DFT results

Compound & Case & Method & Remark & Result \\
\hline
amorphous Ga-Zn oxide (Ga:Zn = 2:1) & O atom (bonded to 2 Ga and 1 Zn; 2.81 Å from the defect) at an O vacancy (charge 0; the missing O was bonded to 3 Ga; nearest metals Ga at 1.4 Å, Ga at 1.6 Å, Ga at 2.0 Å, Zn at 3.4 Å and Ga at 3.5 Å) & r2SCAN meta-GGA & such values missed their lab check; a learned potential made the glass & C_Q(¹⁷O) 5.91 MHz; EFG asymmetry parameter η 0.40 \\
amorphous indium gallium zinc oxide with an atomic ratio of In:Ga:Zn = 3:2:1 & O atom (bonded to 3 In and 1 Zn; 3.25 Å from the defect) at interstitial H (charge +1; as a hydroxyl; nearest metals Ga at 2.4 Å, Zn at 2.7 Å, In at 2.7 Å, Ga at 2.8 Å and In at 3.2 Å) & HSE06 on r2SCAN geometries & such values missed their lab check; a learned potential made the glass; the sign means little, as η is near 1 & C_Q(¹⁷O) -2.38 MHz \\
amorphous indium gallium zinc oxide with an atomic ratio of In:Ga:Zn = 2:1:1 & O atom (bonded to 3 In and 1 Zn; 3.95 Å from the defect) at an O vacancy holding two H (charge 0; as two H on metals; the missing O was bonded to 1 In, 2 Ga and 1 Zn; nearest metals Ga at 1.7 Å, Zn at 1.8 Å, In at 2.2 Å, Ga at 3.1 Å and In at 3.7 Å) & LAK on r2SCAN geometries & such values missed their lab check; a learned potential made the glass & C_Q(¹⁷O) 2.50 MHz \\
amorphous indium gallium zinc oxide with an atomic ratio of In:Ga:Zn = 5:1:3 & O atom (bonded to 3 In; 3.20 Å from the defect) at interstitial H (charge +1; as a hydroxyl; nearest metals In at 2.6 Å, In at 2.6 Å, In at 2.7 Å, In at 2.7 Å and In at 2.8 Å) & r2SCAN meta-GGA & such values missed their lab check; a learned potential made the glass & C_Q(¹⁷O) 5.21 MHz; EFG asymmetry parameter η 0.34 \\
amorphous indium gallium zinc oxide with an atomic ratio of In:Ga:Zn = 5:1:6 & O atom (bonded to 1 In and 2 Zn; 3.41 Å from the defect) at an O vacancy holding one H (charge +1; as H on metal; the missing O was bonded to 2 In and 2 Zn; nearest metals Zn at 2.0 Å, In at 2.1 Å, In at 2.1 Å, Ga at 3.7 Å and Ga at 3.7 Å) & LAK on r2SCAN geometries & such values missed their lab check; a learned potential made the glass; includes a lasting rearrangement of the glass & C_Q(¹⁷O) 2.76 MHz \\
amorphous indium gallium zinc oxide with an atomic ratio of In:Ga:Zn = 2:1:3 & O atom (bonded to 1 In and 3 Zn; 2.16 Å from the defect) at an O vacancy with one H 2.6 Å away (charge -1; as H on metal; the missing O was bonded to 3 In and 1 Zn; the metals nearest to the vacant site are In at 1.8 Å, Zn at 2.3 Å, In at 2.3 Å, In at 2.6 Å and Zn at 2.8 Å) & LAK on r2SCAN geometries & such values missed their lab check; a learned potential made the glass; it may ionize in a larger cell; metals trap two of the electrons, and in HSE06 such forms are almost never as stable as charge +1 & C_Q(¹⁷O) 1.60 MHz \\
a-InZnO (In:Zn = 2:1) & O atom (bonded to 4 In; 3.15 Å from the defect) at interstitial H (charge -1; as H on metal; nearest metals Zn at 1.8 Å, In at 1.9 Å, Zn at 2.3 Å, Zn at 2.9 Å and In at 3.5 Å) & LAK on r2SCAN geometries & such values missed their lab check; a learned potential made the glass; usually not the lowest form at this charge & C_Q(¹⁷O) 1.93 MHz \\
a-InGaO (In:Ga = 1:1) & O atom (bonded to 2 In and 1 Ga; 2.73 Å from the defect) at two interstitial H from a split H2 (charge 0; as one H on metal and a hydroxyl; the metals nearest to either H are In at 1.8 Å, Ga at 2.3 Å, In at 2.7 Å, In at 2.7 Å and In at 2.8 Å) & HSE06 on r2SCAN geometries & such values missed their lab check; a learned potential made the glass; the sign means little, as η is near 1 & C_Q(¹⁷O) 4.64 MHz \\
a-InGaO (In:Ga = 3:1) & O atom (bonded to 4 In at 2.10 to 2.33 Å), pristine, quenched model 7 & HSE06 on r2SCAN geometries & such values missed their lab check; a learned potential made the glass & C_Q(¹⁷O) -2.83 MHz \\
a-GaZnO (Ga:Zn = 5:1) & O atom (bonded to 3 Ga; 3.21 Å from the defect) (the lower in coupling of 2 such) at an O vacancy (charge 0; the missing O was bonded to 3 Ga; nearest metals Ga at 1.6 Å, Ga at 1.6 Å, Ga at 2.9 Å, Zn at 3.7 Å and Ga at 3.7 Å) & HSE06 on r2SCAN geometries & such values missed their lab check; a learned potential made the glass & C_Q(¹⁷O) 4.76 MHz \\
amorphous In-Zn oxide (In:Zn = 1:2) & O atom (bonded to 1 In and 3 Zn; 3.23 Å from the defect) at an O vacancy with one H 2.6 Å away (charge -1; as H on metal; the missing O was bonded to 2 In and 1 Zn; the metals nearest to the vacant site are Zn at 1.7 Å, In at 1.7 Å, In at 1.9 Å, In at 3.2 Å and Zn at 3.7 Å) & HSE06 on r2SCAN geometries & such values missed their lab check; a learned potential made the glass; metals trap two of the electrons, and in HSE06 such forms are almost never as stable as charge +1 & C_Q(¹⁷O) 2.49 MHz \\
a-GaZnO (Ga:Zn = 1:5) & O atom (bonded to 4 Zn; 3.72 Å from the defect) at an O vacancy (charge +2; the missing O was bonded to 1 Ga and 3 Zn; nearest metals Zn at 2.2 Å, Zn at 2.4 Å, Zn at 2.8 Å, Ga at 2.9 Å and Ga at 3.1 Å) & r2SCAN meta-GGA & such values missed their lab check; a learned potential made the glass; includes a lasting rearrangement of the glass & C_Q(¹⁷O) 1.38 MHz; EFG asymmetry parameter η 0.66 \\
a-InGaO (In:Ga = 2:1) & O atom (bonded to 3 In; 2.76 Å from the defect) (the higher in coupling of 2 such) at an O vacancy holding one H (charge +1; as H on metal; the missing O was bonded to 2 In and 1 Ga; nearest metals Ga at 1.9 Å, In at 2.1 Å, In at 2.2 Å, In at 3.4 Å and In at 3.6 Å) & r2SCAN meta-GGA & such values missed their lab check; a learned potential made the glass & C_Q(¹⁷O) 3.73 MHz; EFG asymmetry parameter η 0.88 \\
amorphous Ga-Zn oxide (Ga:Zn = 1:1) & O atom (bonded to 2 Ga and 1 Zn; 3.76 Å from the defect) at interstitial H (charge +1; as a hydroxyl; nearest metals Ga at 2.4 Å, Ga at 2.5 Å, Zn at 2.8 Å, Zn at 2.8 Å and Ga at 3.0 Å) & HSE06 on r2SCAN geometries & such values missed their lab check; a learned potential made the glass & C_Q(¹⁷O) 6.36 MHz \\
a-GaZnO (Ga:Zn = 1:2) & O atom (bonded to 1 Ga and 3 Zn; 3.44 Å from the defect) at an O vacancy (charge +2; the missing O was bonded to 1 Ga and 2 Zn; nearest metals Zn at 1.8 Å, Ga at 1.9 Å, Zn at 2.2 Å, Ga at 3.1 Å and Zn at 3.4 Å) & r2SCAN meta-GGA & such values missed their lab check; a learned potential made the glass; includes a lasting rearrangement of the glass & C_Q(¹⁷O) -2.38 MHz; EFG asymmetry parameter η 0.40 \\
amorphous indium gallium zinc oxide with an atomic ratio of In:Ga:Zn = 1:1:2 & O atom (bonded to 1 In and 3 Zn; 3.11 Å from the defect) at interstitial H (charge -1; as H on metal; nearest metals Zn at 1.6 Å, Zn at 1.9 Å, Ga at 2.5 Å, Zn at 2.6 Å and Ga at 3.0 Å) & LAK on r2SCAN geometries & such values missed their lab check; a learned potential made the glass; usually not the lowest form at this charge & C_Q(¹⁷O) 2.91 MHz \\
amorphous indium gallium zinc oxide with an atomic ratio of In:Ga:Zn = 1:1:4 & O atom (bonded to 2 In and 2 Zn; 3.38 Å from the defect) at an O vacancy (charge 0; the missing O was bonded to 1 In, 1 Ga and 2 Zn; nearest metals Ga at 1.6 Å, Zn at 1.7 Å, In at 2.1 Å, Zn at 2.6 Å and Ga at 3.3 Å) & r2SCAN meta-GGA & such values missed their lab check; a learned potential made the glass & C_Q(¹⁷O) 2.78 MHz; EFG asymmetry parameter η 0.38 \\
amorphous indium gallium zinc oxide with an atomic ratio of In:Ga:Zn = 1:4:1 & O atom (bonded to 1 In and 2 Ga; 3.99 Å from the defect) at an O vacancy holding two H (charge +2; as one H on metal and a hydroxyl; the missing O was bonded to 3 Ga; nearest metals Ga at 1.5 Å, Zn at 2.9 Å, Ga at 3.0 Å, Ga at 3.0 Å and Ga at 3.0 Å) & LAK on r2SCAN geometries & such values missed their lab check; a learned potential made the glass; includes a lasting rearrangement of the glass; the sign means little, as η is near 1 & C_Q(¹⁷O) 5.15 MHz \\
amorphous indium gallium zinc oxide with an atomic ratio of In:Ga:Zn = 3:1:1 & O atom (bonded to 1 In, 1 Ga and 1 Zn; 3.80 Å from the defect) at an O vacancy holding one H (charge +1; as H on metal; the missing O was bonded to 2 In and 1 Ga; nearest metals Ga at 1.8 Å, In at 2.1 Å, In at 2.6 Å, In at 3.2 Å and In at 3.7 Å) & r2SCAN meta-GGA & such values missed their lab check; a learned potential made the glass; the sign means little, as η is near 1 & C_Q(¹⁷O) 5.16 MHz; EFG asymmetry parameter η 0.90 \\
amorphous indium gallium zinc oxide with an atomic ratio of In:Ga:Zn = 2:3:1 & O atom (bonded to 2 In and 1 Ga; to 3 In and 1 Ga without the defect; 2.64 Å from the defect) at an O vacancy (charge 0; the missing O was bonded to 3 In and 1 Ga; nearest metals In at 1.7 Å, In at 2.3 Å, Ga at 2.5 Å, Ga at 2.8 Å and In at 2.8 Å) & r2SCAN meta-GGA & such values missed their lab check; a learned potential made the glass & C_Q(¹⁷O) 4.00 MHz; EFG asymmetry parameter η 0.17 \\
a-InGaO (In:Ga = 1:5) & O atom (bonded to 1 In and 2 Ga; 2.61 Å from the defect) at an O vacancy holding one H (charge +1; as H on metal; the missing O was bonded to 1 In and 2 Ga; nearest metals Ga at 1.7 Å, Ga at 1.8 Å, In at 2.6 Å, Ga at 3.3 Å and In at 3.7 Å) & HSE06 on r2SCAN geometries & such values missed their lab check; a learned potential made the glass & C_Q(¹⁷O) 6.41 MHz \\
amorphous In-Ga oxide (In:Ga = 1:2) & O atom (bonded to 2 In and 2 Ga; 3.90 Å from the defect) at interstitial H (charge +1; as a hydroxyl; nearest metals Ga at 2.6 Å, Ga at 2.6 Å, Ga at 2.7 Å, Ga at 3.1 Å and In at 3.3 Å) & LAK on r2SCAN geometries & such values missed their lab check; a learned potential made the glass; includes a lasting rearrangement of the glass & C_Q(¹⁷O) 1.76 MHz \\
amorphous indium gallium zinc oxide with an atomic ratio of In:Ga:Zn = 1:3:6 & O atom (bonded to 2 In and 2 Zn; 3.87 Å from the defect) at an O vacancy (charge +2; the missing O was bonded to 3 In and 1 Zn; nearest metals Zn at 2.4 Å, In at 2.4 Å, In at 2.5 Å, In at 2.7 Å and In at 2.9 Å) & r2SCAN meta-GGA & such values missed their lab check; a learned potential made the glass; includes a lasting rearrangement of the glass & C_Q(¹⁷O) -2.95 MHz; EFG asymmetry parameter η 0.77 \\
amorphous In-Zn oxide (In:Zn = 1:3) & O atom (bonded to 1 In and 3 Zn at 1.98 to 2.20 Å) (the higher in coupling of 2 such), defect-free, quenched sample 7 & HSE06 on r2SCAN geometries & such values missed their lab check; a learned potential made the glass & C_Q(¹⁷O) 3.69 MHz \\
amorphous In2O3 & O atom (bonded to 4 In; 2.43 Å from the defect) at an O vacancy holding two H (charge 0; as two H on metals; the missing O was bonded to 4 In; nearest metals In at 2.0 Å, In at 2.2 Å, In at 2.3 Å, In at 2.4 Å and In at 3.3 Å) & LAK on r2SCAN geometries & such values missed their lab check; a learned potential made the glass; the sign means little, as η is near 1 & C_Q(¹⁷O) -1.00 MHz \\
a-InZnO (In:Zn = 5:1) & O atom (bonded to 3 In; 2.99 Å from the defect) at interstitial H (charge -1; as H on metal; nearest metals In at 1.8 Å, In at 2.3 Å, In at 2.4 Å, In at 3.6 Å and In at 3.7 Å) & HSE06 on r2SCAN geometries & such values missed their lab check; a learned potential made the glass; usually not the lowest form at this charge; includes a lasting rearrangement of the glass & C_Q(¹⁷O) 4.59 MHz \\
amorphous Ga2O3 & O atom (bonded to 3 Ga; 3.32 Å from the defect) at an O vacancy with one H 3.0 Å away (charge -1; as H on metal; the missing O was bonded to 3 Ga; the metals nearest to the vacant site are Ga at 1.5 Å, Ga at 1.8 Å, Ga at 2.3 Å, Ga at 3.2 Å and Ga at 3.5 Å) & LAK on r2SCAN geometries & such values missed their lab check; a learned potential made the glass; metals trap two of the electrons & C_Q(¹⁷O) 5.05 MHz \\
a-InZnO (In:Zn = 1:5) & O atom (bonded to 1 In and 2 Zn at 1.95 to 2.06 Å), pristine, quenched model 4 & r2SCAN meta-GGA & such values missed their lab check; a learned potential made the glass & C_Q(¹⁷O) -3.23 MHz; EFG asymmetry parameter η 0.74 \\
amorphous indium gallium zinc oxide with an atomic ratio of In:Ga:Zn = 4:1:1 & O atom (neighbours In at 2.17 Å (which has 6 O), In at 2.19 Å (6 O), In at 2.35 Å (6 O), In at 2.40 Å (5 O); 3.86 Å from the defect) at an O vacancy (charge 0; the missing O was bonded to 4 In; nearest metals In at 1.8 Å, In at 2.0 Å, In at 2.4 Å, In at 2.7 Å and In at 3.6 Å) & HSE06 on r2SCAN geometries & such values missed their lab check; a learned potential made the glass; it may ionize in a larger cell & C_Q(¹⁷O) 2.33 MHz; EFG asymmetry parameter η 0.84 \\
amorphous indium gallium zinc oxide with an atomic ratio of In:Ga:Zn = 10:1:1 & O atom (bonded to 2 In and 1 Ga; 2.40 Å from the defect) at an O vacancy holding one H (charge -1; as H on metal; the missing O was bonded to 3 In; nearest metals In at 1.8 Å, In at 2.2 Å, In at 2.2 Å, In at 2.9 Å and In at 3.6 Å) & r2SCAN meta-GGA & such values missed their lab check; a learned potential made the glass; it may ionize in a larger cell; metals trap two of the electrons, and in HSE06 such forms are almost never as stable as charge +1 & C_Q(¹⁷O) 3.48 MHz; EFG asymmetry parameter η 0.53 \\
amorphous In-Ga-Zn oxide (In:Ga:Zn = 3:1:2) & O atom (bonded to 2 In and 2 Zn; 2.70 Å from the defect) at interstitial H (charge -1; as H on metal; nearest metals In at 1.8 Å, Zn at 2.0 Å, Ga at 2.7 Å, In at 2.8 Å and Zn at 2.9 Å) & LAK on r2SCAN geometries & such values missed their lab check; a learned potential made the glass; usually not the lowest form at this charge; includes a lasting rearrangement of the glass & C_Q(¹⁷O) 2.27 MHz \\
a-InGaZnO$_4$ cooled at a rate of 3 × 10¹² K/s & O atom (bonded to 2 In and 1 Zn at 1.93 to 2.09 Å), pristine, quenched model 6 & r2SCAN meta-GGA & such values missed their lab check; a learned potential made the glass & C_Q(¹⁷O) 3.89 MHz; EFG asymmetry parameter η 0.26 \\